DFT results

| compound | symmetry | system | functional | remark | result |
|---|---|---|---|---|---|
| 2,2,6,6-tetramethyl-3,5-heptanedione (enol) adsorbed on Si(100)-(2×1), with one H on each dimer atom | - | coverage 0.42 per nm², reacted: C11H21O2 (with H from the surface, on Si) | ωB97M-V//r2SCAN+rVV10 | not checked against measurements; other products may be lower | reactive adsorption energy from the gas (negative if exothermic) -1.61 eV |
| trisilylamine adsorbed on amorphous Si3N4 with 4.3 NH2 and 4.3 NH per nm² | - | coverage 0.86 per nm², intact | rev-vdW-DF2//r2SCAN+rVV10 | not checked against measurements; one small patch, and a learned potential made the glass; the surface is metastable, as it has a lower form | adsorption energy (negative if bound) -0.64 eV |
| reaction 1/2 [RhCl3]2(g) → Rh(s) + 3/2 Cl2(g) | - | - | optB88-vdW//rev-vdW-DF2 | this method missed its lab check, putting depositions too far uphill | electronic reaction energy 1.01 eV; reaction free energy with each gas at 1 bar (200 °C) 0.47 eV; reaction free energy with each gas at 1 bar (300 °C) 0.37 eV; reaction free energy with each gas at 1 bar (400 °C) 0.27 eV |
| gas-phase dissociative electron attachment e⁻ + SbH2Ph → SbHPh⁻ + H | - | - | ωB97M-V//ωB97X-D3(BJ) | not checked against measurements | thermochemical threshold energy at 0 K 1.29 eV |
| HCN* → CN* + H* on the Si-terminated C54-TiSi<sub>2</sub>(111) surface | - | - | harmonic transition-state theory on optB88-vdW//rev-vdW-DF2 | the same calculation in rev-vdW-DF2 missed its lab check on barriers; the surface itself rearranges | log10 of the backward rate constant in s⁻¹ (300 °C, per site at unit coverages) 6.3 |
| a-HfSiO<sub>4</sub> | - | reaction Si-O + H2O → Si-OH + H-O of one molecule with one Si-O bond, attack on Si with 4 O ligands, at one bond of length 1.59 Å selected for a low TS, leaving O attached to 1 Si and 1 Hf at 117° relative to the bond | rev-vdW-DF2 on r2SCAN+rVV10 geometries | barely checked against measurements; a learned potential made the glass; other bonds change too; probably about 0.2 eV too low, to judge by coupled cluster on molecules; the search is unsure in glasses with a metal; the attacked bond doesn't fully break | transition-state energy (relative to the free gas and the empty glass) -0.18 eV |
| monoclinic HfO<sub>2</sub>(001) sandwiched between TaN(001) electrodes | - | mean line of the regular N atoms inside the electrode in a stack | PBEsol ΔSCF on r2SCAN geometries | one small model of the interface; the stack has a lower, rebuilt form | core-level N 1s binding energy (from the Fermi level, calibrated to one measured line) 398.01 eV |
| wurtzite ZnO with Mg on 50% of the cation sites, with the dopants filling adjacent basal planes in turn | - | stress-free, Zn24Mg24O48 cell | r2SCAN+rVV10 | - | volume per cation site 23.44 Å³; c/a ratio 1.574; mean internal parameter u 0.3865 |
| YNi<sub>4</sub>As<sub>2</sub> | P4<sub>2</sub>/mnm, No. 136 | cell and coordinates from the r²SCAN meta-GGA | HSE06 + Boltzmann transport with a constant relaxation time | the same calculation in r2SCAN missed its lab check on Hall coefficients for a constant mean free path; a component's sign depends on the scattering that is assumed | ordinary weak-field Hall coefficient at 295 K (negative if electron-like) (field along a) 3.19 ×10⁻¹⁰ m³/C; ordinary weak-field Hall coefficient at 295 K (negative if electron-like) (field along c) 6.93 ×10⁻¹⁰ m³/C; ordinary weak-field Hall coefficient at 295 K (negative if electron-like) (averaged over directions) 4.43 ×10⁻¹⁰ m³/C |
| pristine Co(0001) | - | ordered monolayer of the amine C12H27N (R-NH2 → RNH2*, R = dodecyl) | r2SCAN+rVV10 on rev-vdW-DF2 geometries | this kind of calculation missed its lab check | packing density with the lowest energy per molecule (out of 3.81, 4.76 and 5.44) 3.81 molecules/nm² |
| CH<sub>3</sub>OH dissociation into CH<sub>3</sub> and OH on the Si-terminated (011) surface of MnP-type RhSi (lattice axes b < a < c) | - | - | harmonic transition-state theory on optB88-vdW//rev-vdW-DF2 | the same calculation in rev-vdW-DF2 missed its lab check on barriers; a structure isn't fully relaxed | log10 of the forward rate constant in s⁻¹ (200 °C) 3.5; log10 of the forward rate constant in s⁻¹ (300 °C) 5.2; log10 of the forward rate constant in s⁻¹ (400 °C) 6.4; log10 of the backward rate constant in s⁻¹ (300 °C, per site at unit coverages) -11.3; log10 of the reaction probability per collision from the gas (300 °C) -3.6 |
| adsorbed titanium cluster of 2 atoms on single-layer WSe<sub>2</sub> | - | lowest-energy 2D structure, lying flat | r2SCAN+rVV10 | - | shortest Ti-Ti distance within the cluster 2.89 Å; shortest distance to a surface Se atom 2.41 Å; net Bader charge on the cluster 1.63 e; net Hirshfeld spin moment on the cluster 0.4 μB; adhesion energy against the free cluster frozen in this shape (positive if bound) 2.76 eV |
| am-HfO<sub>2</sub> with a surface OH concentration of 6.7 per nm² | - | surface Hf atom (bonded to 6 O, and to N of the adsorbate; 1.4 Å below the adsorbate-free surface's top heavy atom) beside intact adsorbed HfCp(NMe2)3, surface concentration Γ = 0.84 nm⁻² | r2SCAN+rVV10 | one small patch, and a learned potential made the glass; at best metastable, as a reacted form is lower; a bond of the surface opens | shortest bond length Hf-O 2.05 Å; longest bond length Hf-O 2.29 Å; bond length Hf-N (to the adsorbate) 2.33 Å |
| gaseous ZrBr4 | - | name: zirconium tetrabromide | CCSD(T)//ωB97X-D3(BJ) | - | vertical ionization energy 10.84 eV |
| amorphous indium-zinc oxide (1:3 In:Zn) | - | Zn atom (bonded to 3 O and 1 H; to 4 O without the defect; 1.68 Å from the defect) at an O vacancy holding one H (charge -1; as H on metal; the missing O was bonded to 4 Zn; nearest metals Zn at 1.3 Å, Zn at 1.7 Å, Zn at 1.7 Å, Zn at 2.8 Å and In at 3.3 Å) | DFT-r2SCAN | not checked against measurements; a learned potential made the glass; it may ionize in a larger cell; metals trap two of the electrons, and in HSE06 such forms are almost never as stable as charge +1; includes a lasting rearrangement of the glass; without the cell's charged background, about 0.2 eV higher per unit of positive charge; with the core hole its sign may differ | initial-state Zn 1s binding-energy shift (relative to its element's mean in the defect-free film) 0.21 eV; initial-state Zn 1s binding-energy shift (relative to the same atom without the defect) 0.35 eV |
| low-density a-InGaZnO<sub>4</sub> (ρ = 5.53 g/cm³) | - | In atom (neighbours O at 2.07, 2.09, 2.13, 2.14 and 2.24 Å; nearest metal In at 3.01 Å; 5.65 Å from the defect) at an O vacancy (charge +1; the missing O was bonded to 3 In; nearest metals In at 1.9 Å, In at 2.0 Å, In at 2.6 Å, Ga at 2.9 Å and In at 3.1 Å) | HSE06 on r2SCAN geometries | not checked against measurements; a learned potential made the glass; this method's Ga and In couplings were 30 to 70% too small in two measured radicals; the isotropic part lacks core polarization; this form is never the stable one in HSE06 | isotropic ¹¹⁵In hyperfine coupling 20.5 MHz; principal ¹¹⁵In hyperfine value (smallest in size) 19.3 MHz; principal ¹¹⁵In hyperfine value (middle in size) 19.6 MHz; principal ¹¹⁵In hyperfine value (largest in size) 22.6 MHz |